Relaxed structures from a DFT study of B on Ge's site next to N on Ge's site in Ge (Fd-3m)

They can include metastable forms and reference structures, such as a clean host or a free molecule. Learned potentials proposed many of the starting structures, and made any amorphous part.

A periodic cell (BGe214N), relaxed in HSE06:
216
Lattice="-16.9712 0.0001 0 -0.0001 16.9732 0 0 0 -16.9735" pbc="T T T"
Ge -1.919 9.29 -16.362
Ge -16.36 11.82 -16.362
Ge -4.829 12 -16.394
Ge -2.099 14.731 -16.394
Ge -16.266 0.703 -16.267
Ge -10.613 0.686 -16.277
Ge -4.938 0.689 -16.281
Ge -13.427 3.519 -16.267
Ge -7.757 3.542 -16.277
Ge -2.119 3.535 -16.27
Ge -10.59 6.356 -16.267
Ge -4.905 6.416 -16.28
Ge -7.775 9.195 -16.267
Ge -10.606 12.02 -16.27
Ge -13.487 14.806 -16.28
Ge -7.761 14.84 -16.281
Ge -16.244 6.34 -16.246
Ge -13.411 9.174 -16.246
Ge -12.014 2.105 -14.851
Ge -6.35 2.113 -14.863
Ge -0.709 2.114 -14.856
Ge -9.176 4.943 -14.851
Ge -3.528 4.962 -14.863
Ge -6.351 7.786 -14.859
Ge -9.186 10.61 -14.856
Ge -3.447 10.597 -14.922
Ge -0.696 13.348 -14.922
Ge -12.033 13.43 -14.863
Ge -6.28 13.42 -14.935
Ge -3.519 16.182 -14.935
Ge -14.857 16.252 -14.859
Ge -9.184 16.252 -14.863
Ge -14.835 4.924 -14.836
Ge -11.995 7.764 -14.836
Ge -0.67 7.775 -14.848
Ge -14.846 10.571 -14.848
Ge -7.778 0.706 -13.45
Ge -2.124 0.66 -13.486
Ge -4.943 3.54 -13.451
Ge -4.905 9.208 -13.488
Ge -7.731 12.025 -13.486
Ge -16.278 14.806 -13.488
Ge -10.612 14.844 -13.451
Ge -4.938 14.839 -13.462
Ge -13.438 0.692 -13.44
Ge -16.265 3.519 -13.428
Ge -10.602 3.531 -13.44
Ge -13.426 6.356 -13.428
Ge -7.764 6.368 -13.44
Ge -2.116 6.372 -13.444
Ge -16.244 9.174 -13.413
Ge -10.59 9.195 -13.428
Ge -13.442 12.017 -13.444
Ge -2.116 12.017 -13.446
Ge -3.527 2.107 -12.054
Ge -6.334 10.609 -12.054
Ge -9.179 13.428 -12.054
Ge -0.708 16.235 -12.054
Ge -14.849 2.105 -12.015
Ge -9.189 2.118 -12.025
Ge -12.013 4.943 -12.015
Ge -6.354 4.951 -12.023
Ge -0.701 4.952 -12.024
Ge -14.835 7.764 -11.996
Ge -9.176 7.779 -12.015
Ge -3.528 7.791 -12.034
Ge -12.023 10.602 -12.024
Ge -0.703 10.604 -12.026
Ge -14.861 13.43 -12.034
Ge -3.531 13.433 -12.032
Ge -12.022 16.255 -12.023
Ge -6.359 16.261 -12.046
Ge -16.276 0.686 -10.614
Ge -10.612 0.706 -10.613
Ge -4.951 0.714 -10.629
Ge -13.438 3.531 -10.603
Ge -7.778 3.541 -10.613
Ge -2.124 3.537 -10.609
Ge -16.265 6.356 -10.592
Ge -10.602 6.368 -10.603
Ge -4.943 6.378 -10.613
Ge -13.427 9.195 -10.592
Ge -7.757 9.205 -10.614
Ge -2.119 9.197 -10.607
Ge -16.268 12.02 -10.607
Ge -10.608 12.025 -10.609
Ge -4.946 12.023 -10.616
Ge -13.449 14.844 -10.613
Ge -2.123 14.848 -10.616
Ge -7.785 14.853 -10.629
Ge -12.024 2.118 -9.19
Ge -6.362 2.129 -9.201
Ge -0.71 2.117 -9.189
Ge -14.85 4.943 -9.177
Ge -9.189 4.953 -9.19
Ge -3.527 4.981 -9.18
Ge -12.014 7.779 -9.177
Ge -6.35 7.79 -9.185
Ge -0.709 7.784 -9.187
Ge -14.854 10.61 -9.187
Ge -9.188 10.611 -9.189
Ge -3.533 10.615 -9.193
Ge -12.052 13.428 -9.18
Ge -6.374 13.44 -9.213
Ge -0.714 13.434 -9.193
Ge -14.861 16.252 -9.185
Ge -9.2 16.264 -9.201
Ge -3.539 16.276 -9.213
Ge -13.449 0.706 -7.779
Ge -7.789 0.717 -7.789
Ge -2.132 0.701 -7.773
Ge -16.276 3.542 -7.758
Ge -10.612 3.541 -7.778
Ge -4.951 3.556 -7.786
Ge -13.438 6.368 -7.764
Ge -7.778 6.378 -7.779
Ge -16.266 9.195 -7.776
Ge -10.613 9.205 -7.758
Ge -4.938 9.209 -7.762
Ge -7.772 12.033 -7.773
Ge -2.13 12.031 -7.772
Ge -16.279 14.84 -7.762
Ge -10.628 14.853 -7.786
Ge -4.97 14.871 -7.811
Ge -2.124 6.414 -7.732
Ge -13.485 12.025 -7.732
Ge -14.861 2.113 -6.351
Ge -9.2 2.129 -6.363
Ge -3.539 2.14 -6.375
Ge -12.022 4.951 -6.354
Ge -6.359 4.973 -6.36
Ge -14.857 7.786 -6.351
Ge -9.184 7.79 -6.351
Ge -0.709 10.61 -6.364
Ge -9.212 13.44 -6.375
Ge -3.566 13.467 -6.394
Ge -12.044 16.261 -6.36
Ge -6.377 16.279 -6.378
Ge -0.708 4.982 -6.334
Ge -3.519 7.863 -6.281
Ge -12.053 10.609 -6.334
Ge -6.348 10.623 -6.349
Ge -14.933 13.42 -6.281
Ge -0.722 16.25 -6.349
Ge -10.628 0.714 -4.952
Ge -4.97 0.739 -4.97
Ge -7.785 3.557 -4.952
Ge -7.81 14.871 -4.97
Ge -16.279 0.69 -4.939
Ge -13.449 3.54 -4.943
Ge -2.122 3.543 -4.947
Ge -16.278 6.416 -4.905
Ge -10.612 6.378 -4.943
Ge -4.938 6.39 -4.938
Ge -13.487 9.208 -4.905
Ge -7.761 9.209 -4.939
Ge -10.615 12.024 -4.947
Ge -4.942 12.068 -4.942
Ge -13.461 14.839 -4.938
Ge -2.167 14.843 -4.942
Ge -2.099 9.321 -4.83
Ge -16.392 12 -4.83
Ge -6.393 13.467 -3.566
Ge -3.566 16.295 -3.566
Ge -12.052 2.107 -3.527
Ge -6.374 2.14 -3.539
Ge -0.714 2.121 -3.533
Ge -14.861 4.962 -3.529
Ge -9.179 4.981 -3.527
Ge -3.531 4.96 -3.532
Ge -12.033 7.791 -3.529
Ge -6.28 7.863 -3.519
Ge -9.192 10.615 -3.533
Ge -12.031 13.433 -3.532
Ge -14.933 16.182 -3.519
Ge -9.212 16.276 -3.539
Ge -0.696 7.85 -3.447
Ge -14.92 10.597 -3.447
Ge -3.387 10.944 -3.387
Ge -1.043 13.288 -3.387
N -2.402 12.303 -2.402
Ge -4.942 14.843 -2.167
Ge -13.485 0.66 -2.124
Ge -7.772 0.701 -2.132
Ge -2.13 0.699 -2.13
Ge -16.268 3.535 -2.119
Ge -10.608 3.537 -2.124
Ge -4.946 3.543 -2.122
Ge -13.442 6.372 -2.116
Ge -7.731 6.414 -2.124
Ge -2.116 6.374 -2.116
Ge -10.606 9.198 -2.119
Ge -4.829 9.321 -2.099
Ge -13.444 12.017 -2.116
Ge -7.771 12.032 -2.13
Ge -16.392 14.731 -2.099
Ge -10.615 14.848 -2.122
Ge -16.36 9.29 -1.919
Ge -3.387 13.288 -1.043
Ge -14.854 2.114 -0.709
Ge -9.188 2.117 -0.71
Ge -3.533 2.121 -0.713
Ge -12.023 4.952 -0.701
Ge -6.334 4.982 -0.708
Ge -0.703 4.953 -0.703
Ge -14.846 7.776 -0.67
Ge -9.186 7.784 -0.709
Ge -3.447 7.85 -0.696
Ge -12.024 10.604 -0.703
Ge -6.363 10.61 -0.709
Ge -14.92 13.348 -0.696
Ge -9.192 13.434 -0.713
Ge -12.053 16.235 -0.708
Ge -6.348 16.25 -0.722
Ge -0.709 16.265 -0.709
B -0.362 10.263 -0.362

A periodic cell (BGe214N), relaxed in HSE06:
216
Lattice="-16.9712 0.0001 0 -0.0001 16.9732 0 0 0 -16.9735" pbc="T T T"
Ge -16.393 6.386 -16.386
Ge -2.101 9.065 -16.386
Ge -16.28 0.724 -16.277
Ge -10.629 0.7 -16.264
Ge -13.462 3.547 -16.277
Ge -2.168 3.543 -16.274
Ge -4.943 6.319 -16.274
Ge -10.616 6.363 -16.269
Ge -13.488 9.179 -16.311
Ge -7.762 9.178 -16.277
Ge -16.279 11.97 -16.311
Ge -10.613 12.008 -16.273
Ge -4.939 11.997 -16.277
Ge -13.45 14.846 -16.273
Ge -7.786 14.83 -16.264
Ge -2.124 14.843 -16.269
Ge -4.971 0.675 -16.245
Ge -7.811 3.515 -16.245
Ge -12.045 2.126 -14.856
Ge -0.723 2.137 -14.867
Ge -14.934 4.966 -14.935
Ge -12.054 7.777 -14.882
Ge -6.349 7.763 -14.867
Ge -0.71 7.777 -14.852
Ge -3.52 10.524 -14.935
Ge -14.858 10.6 -14.865
Ge -9.186 10.596 -14.865
Ge -12.023 13.436 -14.862
Ge -6.361 13.413 -14.856
Ge -0.709 13.404 -14.882
Ge -14.862 16.273 -14.865
Ge -9.201 16.258 -14.853
Ge -6.378 2.108 -14.838
Ge -9.213 4.946 -14.841
Ge -3.567 4.92 -14.822
Ge -3.54 16.246 -14.841
Ge -16.28 3.547 -13.454
Ge -13.486 6.361 -13.484
Ge -10.614 9.181 -13.458
Ge -4.94 9.178 -13.454
Ge -13.44 12.019 -13.451
Ge -2.125 11.973 -13.484
Ge -16.277 14.845 -13.458
Ge -13.45 0.707 -13.437
Ge -7.79 0.696 -13.426
Ge -2.134 0.712 -13.442
Ge -10.629 3.534 -13.43
Ge -4.971 3.515 -13.405
Ge -7.774 6.353 -13.442
Ge -2.132 6.355 -13.444
Ge -16.267 9.191 -13.44
Ge -7.779 12.008 -13.437
Ge -10.613 14.846 -13.438
Ge -4.953 14.83 -13.43
Ge -14.862 2.135 -12.03
Ge -9.201 2.122 -12.015
Ge -3.54 2.111 -12.003
Ge -6.375 4.946 -12.003
Ge -12.053 4.958 -12.036
Ge -0.715 4.952 -12.023
Ge -14.856 7.776 -12.029
Ge -9.189 7.775 -12.027
Ge -3.534 7.772 -12.023
Ge -12.015 10.608 -12.039
Ge -6.351 10.596 -12.03
Ge -0.71 10.603 -12.029
Ge -14.851 13.444 -12.039
Ge -9.19 13.433 -12.026
Ge -3.528 13.405 -12.036
Ge -12.025 16.269 -12.026
Ge -6.364 16.258 -12.015
Ge -0.712 16.27 -12.027
Ge -16.277 0.728 -10.602
Ge -10.613 0.707 -10.603
Ge -4.953 0.7 -10.587
Ge -13.45 3.543 -10.603
Ge -7.786 3.534 -10.587
Ge -2.124 3.539 -10.6
Ge -16.269 6.366 -10.608
Ge -10.609 6.361 -10.606
Ge -4.947 6.363 -10.6
Ge -13.428 9.192 -10.624
Ge -7.758 9.181 -10.602
Ge -2.12 9.189 -10.608
Ge -16.266 12.03 -10.624
Ge -10.603 12.019 -10.613
Ge -4.944 12.008 -10.603
Ge -7.779 14.846 -10.603
Ge -2.125 14.849 -10.606
Ge -13.44 14.856 -10.613
Ge -12.023 2.131 -9.193
Ge -6.361 2.125 -9.17
Ge -0.709 2.151 -9.161
Ge -14.862 4.957 -9.181
Ge -9.18 4.958 -9.162
Ge -3.533 4.954 -9.183
Ge -12.024 7.785 -9.192
Ge -6.335 7.777 -9.161
Ge -0.704 7.783 -9.19
Ge -14.836 10.622 -9.219
Ge -9.177 10.608 -9.201
Ge -3.53 10.596 -9.181
Ge -12.015 13.444 -9.201
Ge -6.355 13.435 -9.193
Ge -0.702 13.434 -9.192
Ge -14.851 16.282 -9.201
Ge -9.19 16.269 -9.19
Ge -3.528 16.279 -9.162
Ge -13.44 0.721 -7.776
Ge -7.779 0.707 -7.765
Ge -10.613 3.543 -7.765
Ge -4.939 3.547 -7.754
Ge -13.444 6.369 -7.772
Ge -2.117 6.369 -7.77
Ge -16.245 9.213 -7.803
Ge -10.592 9.192 -7.787
Ge -13.428 12.031 -7.788
Ge -7.765 12.019 -7.776
Ge -2.117 12.015 -7.772
Ge -4.944 14.846 -7.765
Ge -16.266 14.867 -7.787
Ge -10.603 14.856 -7.776
Ge -2.125 0.754 -7.73
Ge -16.279 3.58 -7.727
Ge -7.732 6.361 -7.73
Ge -4.906 9.179 -7.727
Ge -14.858 2.134 -6.357
Ge -9.186 2.135 -6.353
Ge -12.034 4.957 -6.353
Ge -14.847 7.816 -6.368
Ge -9.187 7.776 -6.36
Ge -11.996 10.622 -6.379
Ge -6.352 10.6 -6.357
Ge -0.671 10.611 -6.368
Ge -9.178 13.444 -6.365
Ge -3.53 13.424 -6.353
Ge -14.836 13.462 -6.379
Ge -12.015 16.282 -6.365
Ge -6.352 16.273 -6.353
Ge -0.71 16.272 -6.36
Ge -3.52 2.204 -6.281
Ge -6.282 4.966 -6.281
Ge -0.697 5.038 -6.294
Ge -3.448 7.789 -6.294
Ge -13.412 9.213 -4.97
Ge -16.245 12.046 -4.97
Ge -16.267 0.71 -4.948
Ge -10.614 0.728 -4.938
Ge -4.94 0.724 -4.935
Ge -7.762 3.547 -4.935
Ge -13.488 3.58 -4.936
Ge -10.607 6.366 -4.946
Ge -16.361 6.566 -4.854
Ge -1.92 9.097 -4.854
Ge -7.776 9.191 -4.948
Ge -10.592 12.03 -4.949
Ge -4.906 11.97 -4.936
Ge -7.758 14.844 -4.938
Ge -13.428 14.867 -4.949
Ge -2.12 14.851 -4.946
Ge -2.1 3.656 -4.822
Ge -4.83 6.386 -4.822
B -0.364 8.123 -3.88
Ge -14.847 10.611 -3.573
Ge -6.349 2.137 -3.52
Ge -0.71 2.122 -3.534
Ge -12.054 2.151 -3.534
Ge -14.921 5.038 -3.546
Ge -9.193 4.952 -3.529
Ge -12.026 7.783 -3.54
Ge -6.365 7.777 -3.534
Ge -3.448 10.537 -3.546
Ge -9.187 10.603 -3.533
Ge -12.024 13.435 -3.542
Ge -6.335 13.404 -3.534
Ge -0.704 13.433 -3.54
Ge -14.856 16.272 -3.533
Ge -9.189 16.27 -3.532
Ge -3.534 16.266 -3.529
Ge -3.388 5.098 -3.2
Ge -16.361 9.097 -2.324
Ge -7.774 0.712 -2.11
Ge -2.132 0.714 -2.112
Ge -13.486 0.754 -2.118
Ge -10.616 3.539 -2.12
Ge -4.943 3.544 -2.076
Ge -16.393 3.656 -2.143
Ge -13.446 6.369 -2.126
Ge -7.772 6.355 -2.112
Ge -4.83 9.065 -2.143
Ge -10.607 9.189 -2.123
Ge -13.444 12.015 -2.126
Ge -7.732 11.973 -2.118
Ge -2.117 12.013 -2.126
Ge -10.609 14.849 -2.118
Ge -4.947 14.843 -2.12
Ge -16.269 14.851 -2.123
N -2.403 6.083 -1.84
Ge -1.044 5.098 -0.855
Ge -3.388 7.443 -0.855
Ge -14.922 7.789 -0.795
Ge -0.697 10.537 -0.795
Ge -9.213 2.111 -0.703
Ge -3.567 2.092 -0.677
Ge -14.934 2.204 -0.723
Ge -6.395 4.92 -0.677
Ge -12.032 4.954 -0.711
Ge -9.193 7.772 -0.709
Ge -6.282 10.524 -0.723
Ge -12.034 10.596 -0.714
Ge -14.862 13.424 -0.714
Ge -9.18 13.405 -0.715
Ge -3.533 13.426 -0.711
Ge -6.375 16.246 -0.703
Ge -12.054 16.279 -0.715
Ge -0.715 16.266 -0.709

A periodic cell (BGe214N, charge -2, net moment 2 μB), relaxed in HSE06:
216
Lattice="-16.9712 0.0001 0 -0.0001 16.9732 0 0 0 -16.9735" pbc="T T T"
Ge -16.257 0.716 -16.267
Ge -10.588 0.719 -16.276
Ge -4.925 0.737 -16.289
Ge -13.44 3.533 -16.267
Ge -7.712 3.591 -16.296
Ge -2.015 3.601 -16.323
Ge -16.325 6.262 -16.323
Ge -10.603 6.365 -16.278
Ge -13.461 9.173 -16.289
Ge -7.752 9.181 -16.274
Ge -16.315 11.959 -16.296
Ge -10.607 12.015 -16.276
Ge -4.933 12 -16.274
Ge -13.444 14.836 -16.276
Ge -7.767 14.855 -16.276
Ge -2.118 14.851 -16.278
Ge -4.821 6.4 -16.195
Ge -2.153 9.069 -16.195
Ge -12.013 2.123 -14.861
Ge -6.347 2.136 -14.865
Ge -0.705 2.135 -14.862
Ge -14.859 4.952 -14.862
Ge -9.172 4.957 -14.87
Ge -12.03 7.776 -14.867
Ge -14.861 10.595 -14.865
Ge -9.18 10.6 -14.865
Ge -12.02 13.432 -14.859
Ge -6.352 13.427 -14.865
Ge -0.71 13.42 -14.87
Ge -14.848 16.262 -14.861
Ge -9.184 16.268 -14.859
Ge -3.528 16.278 -14.867
Ge -3.47 4.9 -14.829
Ge -0.653 7.717 -14.829
Ge -6.333 7.775 -14.836
Ge -3.528 10.581 -14.835
Ge -7.768 0.72 -13.451
Ge -10.592 3.54 -13.452
Ge -10.61 9.191 -13.455
Ge -13.444 12.016 -13.451
Ge -16.265 14.84 -13.452
Ge -4.943 14.858 -13.455
Ge -13.429 0.704 -13.444
Ge -2.109 0.711 -13.446
Ge -16.25 3.526 -13.436
Ge -4.934 3.533 -13.432
Ge -2.098 6.345 -13.408
Ge -13.435 6.356 -13.446
Ge -7.772 6.367 -13.438
Ge -16.257 9.182 -13.432
Ge -4.955 9.202 -13.406
Ge -7.776 12.024 -13.445
Ge -2.12 12.02 -13.438
Ge -10.606 14.854 -13.445
Ge -14.84 2.116 -12.019
Ge -9.184 2.127 -12.028
Ge -3.524 2.116 -12.021
Ge -0.686 4.933 -12.002
Ge -12.009 4.951 -12.032
Ge -6.355 4.951 -12.024
Ge -14.841 7.772 -12.021
Ge -9.198 7.782 -12.028
Ge -3.526 7.773 -12.016
Ge -12.025 10.604 -12.035
Ge -6.373 10.62 -12.008
Ge -0.704 10.602 -12.024
Ge -14.851 13.432 -12.028
Ge -9.192 13.44 -12.03
Ge -3.534 13.446 -12.029
Ge -12.018 16.266 -12.024
Ge -6.357 16.273 -12.035
Ge -0.705 16.257 -12.032
Ge -16.259 0.695 -10.611
Ge -10.602 0.713 -10.611
Ge -4.944 0.711 -10.611
Ge -13.42 3.535 -10.611
Ge -7.773 3.54 -10.607
Ge -2.114 3.527 -10.597
Ge -16.251 6.361 -10.597
Ge -10.606 6.365 -10.604
Ge -4.945 6.363 -10.603
Ge -13.435 9.191 -10.611
Ge -7.791 9.197 -10.608
Ge -2.116 9.192 -10.603
Ge -16.265 12.021 -10.607
Ge -10.614 12.024 -10.618
Ge -4.95 12.039 -10.608
Ge -13.437 14.85 -10.611
Ge -7.777 14.862 -10.618
Ge -2.118 14.854 -10.604
Ge -12.012 2.124 -9.187
Ge -6.355 2.127 -9.192
Ge -0.698 2.109 -9.189
Ge -14.833 4.945 -9.189
Ge -9.186 4.954 -9.187
Ge -3.525 4.952 -9.187
Ge -12.036 7.773 -9.19
Ge -6.37 7.782 -9.201
Ge -0.705 7.773 -9.187
Ge -14.852 10.603 -9.192
Ge -9.208 10.612 -9.194
Ge -3.535 10.618 -9.201
Ge -12.025 13.436 -9.194
Ge -0.707 13.434 -9.187
Ge -6.365 13.456 -9.194
Ge -14.848 16.26 -9.187
Ge -9.188 16.273 -9.194
Ge -3.526 16.284 -9.19
Ge -13.434 0.709 -7.775
Ge -7.774 0.718 -7.775
Ge -2.119 0.722 -7.755
Ge -16.255 3.531 -7.786
Ge -10.602 3.543 -7.767
Ge -4.941 3.539 -7.771
Ge -13.447 6.366 -7.755
Ge -7.768 6.367 -7.771
Ge -2.116 6.363 -7.764
Ge -16.264 9.189 -7.771
Ge -10.632 9.197 -7.784
Ge -4.953 9.2 -7.799
Ge -13.443 12.022 -7.775
Ge -7.789 12.037 -7.79
Ge -2.119 12.015 -7.771
Ge -16.268 14.85 -7.767
Ge -10.609 14.857 -7.782
Ge -4.95 14.88 -7.784
Ge -14.847 2.122 -6.358
Ge -9.18 2.134 -6.351
Ge -0.687 4.934 -6.365
Ge -6.335 4.966 -6.351
Ge -9.216 7.779 -6.386
Ge -3.55 7.797 -6.378
Ge -12.043 10.603 -6.352
Ge -6.372 10.619 -6.391
Ge -0.72 10.582 -6.35
Ge -14.859 13.428 -6.351
Ge -9.198 13.446 -6.362
Ge -3.532 13.464 -6.386
Ge -12.02 16.268 -6.36
Ge -6.355 16.291 -6.352
Ge -3.513 2.162 -6.332
Ge -12.023 4.95 -6.347
Ge -14.887 7.76 -6.331
Ge -0.704 16.271 -6.347
Ge -7.812 9.209 -4.994
Ge -10.621 12.028 -4.95
Ge -4.961 12.06 -4.994
Ge -7.78 14.869 -4.95
Ge -16.271 0.727 -4.932
Ge -10.606 0.718 -4.946
Ge -4.935 0.738 -4.935
Ge -13.451 3.547 -4.932
Ge -7.749 3.548 -4.94
Ge -2.138 3.617 -4.896
Ge -4.865 6.326 -4.926
Ge -16.341 6.385 -4.896
Ge -10.602 6.367 -4.936
Ge -2.08 9.112 -4.926
Ge -13.463 9.182 -4.935
Ge -16.273 11.997 -4.94
Ge -13.443 14.854 -4.945
Ge -2.12 14.85 -4.936
Ge -6.397 7.756 -3.648
Ge -3.509 10.644 -3.648
Ge -12.025 2.129 -3.531
Ge -6.283 2.205 -3.504
Ge -0.694 2.174 -3.527
Ge -14.898 4.941 -3.527
Ge -9.168 4.96 -3.523
Ge -12.036 7.77 -3.526
Ge -14.93 10.531 -3.503
Ge -9.202 10.613 -3.543
Ge -12.044 13.428 -3.528
Ge -0.713 13.416 -3.523
Ge -6.365 13.45 -3.543
Ge -14.854 16.273 -3.531
Ge -9.18 16.293 -3.528
Ge -3.523 16.284 -3.526
Ge -3.207 5.279 -3.378
Ge -1.032 7.454 -3.378
Ge -5.051 9.299 -2.329
Ge -4.783 3.686 -2.168
Ge -16.411 9.031 -2.168
Ge -13.455 0.731 -2.112
Ge -2.112 0.745 -2.121
Ge -7.737 0.752 -2.129
Ge -10.6 3.546 -2.121
Ge -13.469 6.359 -2.121
Ge -7.738 6.384 -2.121
Ge -10.611 9.192 -2.125
Ge -13.477 11.985 -2.129
Ge -7.794 12.041 -2.129
Ge -2.137 11.986 -2.121
Ge -16.271 14.848 -2.121
Ge -10.618 14.866 -2.126
Ge -4.944 14.859 -2.125
Ge -16.359 3.635 -2.039
N -3.946 8.194 -1.395
Ge -0.983 5.231 -0.945
Ge -14.888 2.163 -0.723
Ge -9.158 2.154 -0.707
Ge -3.502 2.185 -0.698
Ge -12.032 4.954 -0.714
Ge -6.244 5.025 -0.713
Ge -14.91 7.749 -0.698
Ge -9.182 7.781 -0.717
Ge -0.778 10.492 -0.713
Ge -12.035 10.599 -0.71
Ge -6.373 10.62 -0.735
Ge -14.878 13.407 -0.707
Ge -3.534 13.43 -0.717
Ge -9.204 13.452 -0.713
Ge -12.032 16.28 -0.71
Ge -6.352 16.284 -0.71
Ge -0.708 16.28 -0.714
B -3.597 7.844 -0.177
